Within HSE06 hybrid DFT, Ba3ScIr2O9 (space group P-3m1, No. 164) is found to have a theoretical least direct gap of 0.49 eV.
Zr5FeRu4 (space group P4/mmm, No. 123) was studied in r2SCAN+SOC, where its orbital moments (spins along c, Fe) equals 0.027 μB and its orbital moments (spins along a, Fe) equals 0.024 μB.
The Mössbauer signal from 197Au nuclei in LaYAu2Bi4 (space group P4mm, No. 99) was studied in r2SCAN+rVV10, where its quadrupole splitting (Au) equals -0.46 mm/s, its field gradient Vzz (Au) equals -4.16 ×10²¹ V/m² and its field gradient's asymmetry (Au) equals 0.43.
Mn2Fe2NiIrGa2 (space group P-4m2, No. 115) was studied in r2SCAN+SOC, where its magnetic anisotropy constant equals 3.63 MJ/m³ and its magnetic anisotropy energy equals 0.46 meV per magnetic atom.
Cs2IrI2Br4 (space group I4/mmm) was studied in r2SCAN+rVV10, where its sizes of spin moments (with spin-orbit coupling, Ir) equals 0.25 μB and its net spin moment (with spin-orbit coupling) equals 0.62 μB per formula unit.
Within r2SCAN with HSE06 band edges, a K interstitial (K_i) in β-K2CO3 (Δμ at the growth limit of lowest defect ΔHf) (remark: further charges may be stable) is found to have a formation energy with Fermi level in mid gap of 0.76 eV.
RuAs (space group Pnma, No. 62) was studied in r2SCAN meta-GGA, where its fastest magnon speed equals 110 km/s.
Within GW (G0W0@r2SCAN), CuMg2AlSe4 (space group I-42m, No. 121) is found to have a theoretical band gap of 3.08 eV.
Within DD-RSH-CAM, interstitial H in CoSbS3 (space group Pnma) is found to have a transition level above valence band (+1/0) of 0.19 eV and a transition level below conduction band (+1/0) of 0.91 eV.
Ag4HgCl8 (space group P-1, No. 2) was studied in r2SCAN+rVV10, where its field gradient Vzz (Hg) equals -38.7 ×10²¹ V/m², its field gradient's asymmetry (Hg) equals 0.03, its quadrupole coupling size (Hg) equals 363 MHz and its highest NQR line (Hg) equals 181 MHz.
An interstitial H atom (H_i) in BaGaAlTe4 (space group P4/nbm, No. 125) was studied in HSE06 hybrid DFT, where its transition level above valence band (+1/-1) equals 1.44 eV and its transition level below conduction band (+1/-1) equals 0.23 eV.
MnFePt6 (space group P4/mmm, No. 123) was studied in r2SCAN+SOC, where its magnetic anisotropy constant equals -1.04 MJ/m³ and its magnetic anisotropy energy equals -0.39 meV per magnetic atom.
The Mössbauer signal from 197Au nuclei in Ba2Pt3AuSb4 (space group P-4m2, No. 115) was studied in r2SCAN+rVV10, where its quadrupole splitting (Au) equals -0.74 mm/s, its field gradient Vzz (Au) equals -6.96 ×10²¹ V/m² and its field gradient's asymmetry (Au) equals 0.00.
CaMnNiAs2 (space group I-4m2, No. 119) was studied in r2SCAN+SOC, where its magnetic anisotropy constant equals -0.070 MJ/m³ and its magnetic anisotropy energy equals -0.039 meV per magnetic atom.
HfZrFe2 (space group Fm-3m, No. 225) was studied in r2SCAN meta-GGA, where its magnon bandwidth equals 389 meV and its fastest magnon speed equals 75 km/s.
P-type conduction in antifluorite K2PtBr6 was studied in HSE06+SOC, where its Seebeck coefficient at 300 K (doping 1e+21 per cm³) equals 93 μV/K.
Within r2SCAN meta-GGA, Sr2MgTcO6 (space group Fm-3m) is found to have a spin wave stiffness of 707 meV Å² and an exchange stiffness of 2.3 pJ/m.
Within r2SCAN meta-GGA, Hf3Au2Al (space group Fd-3m, No. 227) is found to have a field gradient Vzz (Hf) of -20.6 ×10²¹ V/m², a field gradient's asymmetry (Hf) of 0.17, a quadrupole coupling size (Hf) of 1682 MHz, a highest NQR line (Hf) of 359 MHz, a field gradient Vzz (Au) of 14.6 ×10²¹ V/m² and a field gradient's asymmetry (Au) of 0.00.
Within r2SCAN meta-GGA, CaYAu2 (space group P4/mmm, No. 123) is found to have a field gradient Vzz (Au) of -9.20 ×10²¹ V/m², a field gradient's asymmetry (Au) of 0.64, a quadrupole coupling size (Au) of 122 MHz and a highest NQR line (Au) of 64.9 MHz.
The Mössbauer signal from 197Au nuclei in FeAuO3 (space group C2/m, No. 12) was studied in r2SCAN meta-GGA, where its quadrupole splitting (Au) equals -0.69 mm/s, its field gradient Vzz (Au) equals -6.23 ×10²¹ V/m² and its field gradient's asymmetry (Au) equals 0.55.
KH (100) covered by Cu3TaTe4 (100) was studied in r2SCAN+rVV10, where its work of separation equals 0.52 J/m² and its interface dipole equals 1.46 eV.
Ta4Nb4Pt (space group I4/mmm, No. 139) was studied in r2SCAN meta-GGA, where its field gradient Vzz (Ta) equals 2.64 ×10²¹ V/m², its quadrupole coupling size (Ta) equals 202 MHz and its highest NQR line (Ta) equals 43.3 MHz.
Sc3Fe (space group Cmcm) was studied in r2SCAN meta-GGA, where its mean spins by Hirshfeld partitioning (Fe) equals 1.77 μB.
Within r2SCAN meta-GGA, SrZnPu2N4 (space group Cmcm) is found to have an other spins edge below the valence band top of 1.11 eV and an other spins edge above the conduction band bottom of 0.94 eV.